r2SCAN predicts that Lu2Cr2C3 in C2/m, #12 ((100)-plane biaxial strain: +1.6%) has a volume of 12.9 Å³/atom.